Compound	Space group	System	Functional	Remark	Result
alpha-AlF$_3$	-	substitutional Cr impurity at the Al site	DD-RSH-CAM	-	distance from the Cr atom to its nearest neighbour, F (charge -1) 1.96 Å; displacement of the Cr atom from the lattice site (charge -1) 0.00 Å
reaction Mo((CH3)3CN)2(N(CH3)2)2(NH)* + H* → Mo((CH3)3CN)2(N(CH3)2)(NH)* + HN(CH3)2* on Mo/N-terminated β-Mo2N(001)	-	-	RPBE//rev-vdW-DF2	this method puts whole depositions too far uphill; the program warned about an electronic state	reaction energy (each species adsorbed separately) -1.50 eV
the gas-phase reaction GaH2(OiPr) → GaH(OiPr) + H	-	-	a collision-limit estimate on ωB97M-V//PBE0-D3(BJ)	not checked against measurements	log10 of an upper bound on the high-pressure rate constant in s⁻¹ (200 °C) -20.1; log10 of an upper bound on the high-pressure rate constant in s⁻¹ (300 °C) -13.7; log10 of an upper bound on the high-pressure rate constant in s⁻¹ (400 °C) -9.2
β-Si$_3$N$_4$ (10-10) facet functionalized with NH$_2$ at 4.5/nm² and NH at 4.5/nm²	-	surface N atom (bonded to H and 2 Si; 2.2 Å below the surface's top heavy atom; one of 6 alike)	r2SCAN ΔSCF on r2SCAN+rVV10 geometries	its lab check passed, but had no case like this	core-level N 1s binding energy (from the vacuum level, calibrated to one measured line) 401.51 eV; core-level N 1s binding-energy shift (relative to the substrate's own line) 0.16 eV; initial-state part of the N 1s shift (relative to the substrate's own line) -0.26 eV; final-state (screening) part of the N 1s shift (relative to the substrate's own line) 0.42 eV
splitting of chemisorbed SiH$_2$OCH$_3$ into adsorbed SiHOCH$_3$ and a hydrogen adatom on Si-terminated TaSi$_2$(10-12)	-	-	optB88-vdW//rev-vdW-DF2	not checked against measurements; the surface itself rearranges	reaction energy (each species adsorbed separately) -0.04 eV
amorphous phase of In-Ga-Zn-O with 2:1:1 cation stoichiometry	-	Zn atom (bonded to 5 O; 2.45 Å from the defect) at interstitial H (charge -1; as a hydroxyl; nearest metals Ga at 2.3 Å, Zn at 2.5 Å, In at 2.7 Å, In at 2.8 Å and Zn at 2.8 Å)	r²SCAN	such values missed their lab check; a learned potential made the glass; it may ionize in a larger cell; metals trap two of the electrons, and in HSE06 such forms are almost never as stable as charge +1; includes a lasting rearrangement of the glass	quadrupole coupling C_Q of ⁶⁷Zn -10.8 MHz; field-gradient asymmetry η 0.77
amorphous SiO2 with 4.1 OH per nm²	-	tetrakis(dimethylamido)hafnium adsorbed on a full inhibitor layer of tris(dimethylamino)(methyl)silane (bound by SiMe(NMe2)3 + H* → SiC5H15N2* + C2H7N; 1.4 per nm²), 1.45 nm² cell	transition-state theory on r2SCAN+rVV10	not checked against measurements; one patch of a glass that a learned potential made; the slab has a lower form; with estimated vibrations	Arrhenius activation energy of molecular desorption (250 °C) 0.84 eV; log10 of the prefactor of molecular desorption in s⁻¹ (250 °C) 19.1; log10 of the rate constant of molecular desorption in s⁻¹ (150 °C) 9.1; log10 of the rate constant of molecular desorption in s⁻¹ (250 °C) 11.0; log10 of the rate constant of molecular desorption in s⁻¹ (350 °C) 12.3
Si2H6 adsorbed on Si/Ti-terminated C54-TiSi2(131) (axes a < b < c)	-	-	rev-vdW-DF2	this method missed its lab check	adsorption energy (negative if bound) -1.72 eV; formation energy (against SiH4(g) and H2(g)) -1.61 eV
cubic Si	Fd-3m	Cu_i at the Lomer dislocation, Burgers vector 1/2⟨110⟩, line along ⟨110⟩, glide plane (001), core structure: 5/7 ring, one defect per 15.4 Å of line	r²SCAN	this method missed its lab check; the crystal between the cell's cores is strongly sheared	binding energy to the dislocation (positive if they attract, Fermi level 0.21 eV above the valence band) 0.29 eV; binding energy to the dislocation (positive if they attract, Fermi level 0.54 eV above the valence band) 0.48 eV
CuCl$_2$ (001)	-	ligand transfer Cl* + HCOOH → HCOO* + HCl, which hands HCOO to a top Cu atom (originally bonded to 4 Cl), 1.67 nm² surface cell	transition-state theory on RPBE//r2SCAN+rVV10	r2SCAN+rVV10 missed its lab check on barriers; a lower magnetic state may exist; its electronic state is in doubt; the saddle may be that of another motion	log10 of the rate of crossing the barrier in s⁻¹ (from the gas at 1 Torr, per free site, 150 °C) -18.6; log10 of the rate of crossing the barrier in s⁻¹ (from the gas at 1 Torr, per free site, 250 °C) -14.7; log10 of the rate of crossing the barrier in s⁻¹ (from the gas at 1 Torr, per free site, 350 °C) -12.1
electron-attachment-induced NH$_2$ loss from gas-phase Sc(NH$_2$)$_2$ giving Sc(NH$_2$)⁻	-	-	r2SCAN-D4//ωB97X-D3(BJ)	not checked against measurements	thermochemical threshold energy at 0 K 3.41 eV
amorphous phase of In-Ga-Zn-O with 2:3:1 cation stoichiometry	-	O atom (bonded to 3 Ga and 1 Zn; 3.50 Å from the defect) at an O vacancy (charge 0; the missing O was bonded to 1 In and 2 Ga; nearest metals Ga at 1.5 Å, Ga at 1.5 Å, In at 2.3 Å, Ga at 2.7 Å and Ga at 3.5 Å)	LAK on r2SCAN geometries	such values missed their lab check; a learned potential made the glass	quadrupole coupling C_Q of ¹⁷O 2.59 MHz
the reaction Ir(CH2CHCH2)(CO)3* + O* → Ir(CH2CHCH)(CO)3* + OH* on Ir(111)	-	-	rev-vdW-DF2	-	C-H distance in the transition state (breaking bond) 1.40 Å; H-O distance in the transition state (forming bond) 1.22 Å; magnitude of the transition state's imaginary frequency (rigid slab) 1350 cm-1; net Bader charge on the adsorbate in the transition state -1.16 e; zero-point correction to the forward barrier -0.19 eV
InBi	P4/nmm	r2SCAN structure	r²SCAN	without dispersion, so weakly bound layers or chains may lie too far apart	product ρλ of resistivity and mean free path (constant mean free path, along a) 31.5 ×10⁻¹⁶ Ω m²; product ρλ of resistivity and mean free path (constant mean free path, along c) 43.9 ×10⁻¹⁶ Ω m²; product ρλ of resistivity and mean free path (constant mean free path, from the conductivity's mean over directions) 34.8 ×10⁻¹⁶ Ω m²
reaction CH$_2$CH(a) → CH$_2$C(a) + H(a) on δ-Ni$_2$Si(100), Ni termination, b < a < c axis convention	-	-	rev-vdW-DF2	not checked against measurements	reaction energy (each species adsorbed separately) 0.31 eV
non-crystalline TiO$_2$ with 4.1 surface OH groups per square nanometer	-	reaction HfCl4 → HfCl4* (between the inhibitors) at a full inhibitor layer of 3-hexyne (bound by hexyne + H* → C6H11*; 2.7 per nm²), cell footprint 1.46 nm², gas pressure set to 10 Pa	transition-state theory on optB88-vdW//r2SCAN+rVV10	not checked against measurements; a lower path may exist; from a constrained structure, not a true saddle; one patch of a glass that a learned potential made; the top may be a constrained point on the way into the layer; with estimated vibrations	log10 of the net rate per site in s⁻¹, ignoring competing reactions (150 °C) -5.3; log10 of the net rate per site in s⁻¹, ignoring competing reactions (250 °C) -1.7; log10 of the net rate per site in s⁻¹, ignoring competing reactions (350 °C) 0.3